Computed values

Compound  Space group  System  Method  Remark  Result
HfO$_2$  Pca2$_1$  Ti atom occupying a Hf lattice site ($\mathrm{Ti_{Hf}}$)  HSE06  the host may rearrange around Ti_Hf(+2); shallow levels aren't counted  highest stable charge 2 e
V$_2$SrO$_6$  Pnma  (0 1 0) slab, top layer V2SrO6, then V2SrO6  r2SCAN  -  surface energy 0.7 J/m2
BAs  F-43m  Ti migration by the vacancy mechanism, zinc-blende, on B's site, paired with a vacancy of B, charge -2  HSE06  In r2SCAN, at the lowest form, the triplet lies only +0.22 eV from the closed shell before it relaxes, and it has a path only in the smaller cell  migration barrier (in all three dimensions) 3.83 eV
GaBa$_2$GeN  P2$_1$/m  vanadium atom occupying a Ga lattice site, at the chemical potential limit most favorable to the defect  r2SCAN+rVV10 with HSE06 band edges  further charges may be stable  formation energy with Fermi level at valence band top (charge +2) 3.12 eV; formation energy with Fermi level at valence band top (charge +1) 2.98 eV
NiBi3Te  P21/m  -  r2SCAN+rVV10  -  exfoliation energy 32.6 meV/Å²; exfoliation energy 112 meV/atom; layer states at Fermi level 0.38 per eV per atom; layer work function 4.31 eV; layer thickness between outermost nuclei 5.56 Å
GaAsS4  P21/c, no. 14  -  r2SCAN+rVV10  -  exfoliation energy 15.1 meV/Å²; exfoliation energy 60 meV/atom; layer ionisation energy 6.39 eV; layer electron affinity 4.23 eV; layer thickness between outermost nuclei 3.54 Å
Ge  -  Al-H pair ($\mathrm{Al_{Ge}}$–$\mathrm{H_{i}}$)  HSE06  -  net spin moment (charge 0) 0 μB
Ca$_4$LaO$_{10}$B$_3$  Cm  native O interstitial ($\mathrm{O_{i}}$), at the chemical potential limit most favorable to the defect  r2SCAN with HSE06 band edges  -  formation energy with Fermi level in mid gap 0.56 eV
LaBN2  P-1  (001) surface, ending in LaN over N  r2SCAN  -  empty surface states below conduction bottom 0.52 eV; tensile surface stress averaged over directions -0.2 N/m
RhIn0.5Mn0.5  Pm-3m  random alloy  r2SCAN  -  formation energy -0.5 eV/atom
SrNi$_2$(PO$_4$)$_2$·2H$_2$O  C2/m  (0 0 1) slab, top layer half a layer of Ni, then OH  r2SCAN+U  -  theoretical gap at face 3.46 eV
Ca2NI  P63/mmc  (0001) surface, ending in half a plane of I over Ca, from the bulk band edges  r2SCAN  -  electron affinity 3.1 eV